{"compound": "ordered Hf0.5Ti0.5Si", "system": "slab cut parallel to the (010) plane, about 10 Å thick (on the ordered crystal's own axes), with Ta for the outermost Hf", "method": "DFT-PBEsol", "total magnetic moment per atom [μB/atom]": 0.02}
{"compound": "tetragonal intermetallic CoAgAl2(110) surface", "space_group": "P4/mmm, tetragonal", "system": "8.1 Å film", "method": "DFT (LDA)", "total magnetic moment per atom [μB/atom]": 0.00}
{"compound": "tetragonal calcium iron phosphide (CaFe2P2)", "space_group": "I4/mmm, tetragonal", "system": "(100) slab, 7.6 Å film", "method": "DFT-PBEsol", "total magnetic moment per atom [μB/atom]": 0.13}
{"compound": "tin chromium telluride (SnCrTe3)", "system": "ultrathin sheet", "method": "PW91", "total magnetic moment per atom [μB/atom]": 0.60}
{"compound": "hexagonal intermetallic CoAg(11-20) surface", "space_group": "P-6m2, hexagonal", "system": "6.7 Å film", "method": "DFT-PBE", "total magnetic moment per atom [μB/atom]": 0.86}
{"compound": "orthorhombic intermetallic Co2Pd(001) surface", "space_group": "Immm, orthorhombic", "system": "7.9 Å film", "method": "DFT-PBEsol", "total magnetic moment per atom [μB/atom]": 1.35}
{"compound": "cubic potassium rubidium chromium fluoride (KRbCrF6)", "space_group": "F-43m, cubic", "method": "revPBE", "total magnetic moment per atom [μB/atom]": 0.22}
{"compound": "MnZnCl4", "system": "sheet", "method": "DFT-PBE", "total magnetic moment per atom [μB/atom]": 0.83}